Simulation summary

Q: What does r2SCAN+rVV10 give for a surface In atom (bonded to 5 O, and to N of the adsorbate; 1.3 Å below the adsorbate-free surface's top heavy atom) beside the adsorbed product of the step O-H* + SiH2(NEt2)2 → O-SiH2(NEt2)* + HNEt2 on hydroxylated bixbyite In2O3(111) surface with 3.4 bridging OH groups per nm² (coverage 0.56 per nm²) (remark: the product may have lower forms)?
A: The shortest In–O bond length is 2.12 angstrom, the longest In–O bond length is 2.31 angstrom and the substrate–adsorbate bond distance d(In–N) is 2.47 angstrom.